α-cristobalite SiO2(101) surface with 4.9 Cl atoms per nm², methoxo(methyl)bis(methylcyclopentadienyl)hafnium adsorbed, supercell area of 1.63 nm²
functional: transition-state theory on ωB97M-V//r2SCAN+rVV10
remark: not checked against measurements
common logarithm of k_des in s⁻¹ for the molecularly adsorbed species leaving intact at 150 °C: 10.6
common logarithm of k_des in s⁻¹ for the molecularly adsorbed species leaving intact at 250 °C: 12.1
common logarithm of k_des in s⁻¹ for the molecularly adsorbed species leaving intact at 350 °C: 13.0

amorphous HfO2 with 6.7 OH per nm², reaction O-H* + HfCl4 → O-HfCl3* + HCl at a full inhibitor layer of benzoic acid (bound by PhCOOH + OH* → C7H5O2* + H2O; 5.0 per nm²), 1.19 nm² cell, gas at 10 Pa
functional: transition-state theory on ωB97M-V//r2SCAN+rVV10
remark: not checked against measurements; from a constrained structure, not a true saddle; one patch of a glass that a learned potential made; the final products' energy is unknown; with estimated vibrations
log10 of the net turnover frequency in s⁻¹ at 150 °C, neglecting competing reactions: -39.3
log10 of the net turnover frequency in s⁻¹ at 250 °C, neglecting competing reactions: -32.0
log10 of the net turnover frequency in s⁻¹ at 350 °C, neglecting competing reactions: -27.1